Simulation summary

Calculations on a free-standing 2D crystal of rhombohedral ordered AlTe₀.₅Se₀.₅ (space group R3m, #160) (2-layer) with PBE+D3(BJ) yield a hole mass (harmonic mean over directions) of 0.232 m_e.

With PBE+D3(BJ), we obtain for triclinic Ge1 N8 Si3 Zn4 (space group P1, #1) (remark: doubtful) a hole mass (harmonic mean over directions) of 1.372 m_e.

With PBE+D3(BJ), we obtain for a sheet of PtS2 (space group P-3m1) (3 layers) (remark: doubtful) a hole mass (harmonic mean over directions) of 0.982 m_e.

Calculations on orthorhombic Ga2 S1 Se2 Te1 Tl2 (space group Fmm2, #42) with DFT (PBEsol) (remark: doubtful: the gap is so narrow that the bands may be inverted) yield a hole mass (harmonic mean over directions) of 0.378 m_e.

Calculations on SnSiGeO6 (space group P1) with DFT (PBEsol) (remark: doubtful) yield a hole mass (harmonic mean over directions) of 3.988 m_e.

With rev-vdW-DF2, we obtain for a sheet of CdH2O2 (space group P-3m1) (3 layers) (remark: doubtful) a hole mass (harmonic mean over directions) of 1.092 m_e.

With PBE+D3(BJ), we obtain for a sheet of SnGeS2Se2 (space group Cm) (2 layers) (remark: doubtful: the gap is so narrow that the bands may be inverted) a hole mass (harmonic mean over directions) of 0.289 m_e.

With r²SCAN+D3(BJ), we obtain for a free-standing 2D crystal of trigonal S1 Se1 Si1 (space group P3m1, #156) (2-layer) a hole mass (harmonic mean over directions) of 0.402 m_e.